PBEsol+DMFT run on Co2GaHf in P63/mmc finished: largest paramagnetic-state d-shell local moment at long times = 0.273 μ_B, largest instantaneous d-shell magnetic moment = 1.430 μ_B
r2SCAN run on AuLa2Mg4Pd in Amm2, neutral interstitial N (N(i)), 32-atom simulation cell, with respect to the elemental phases finished: energy of formation = -1.69 eV
r2SCAN run on Au6Cu in P4/mmm, neutral interstitial C (C(i)), 28 atoms/cell finished: largest atomic shift in the host crystal = 1.005 Å
PBEsol run on Ti2As in Pnma, (001) surface, 8.1 Å film finished: DOS within ~0.2 eV of E_F = 1.074 states/eV per atom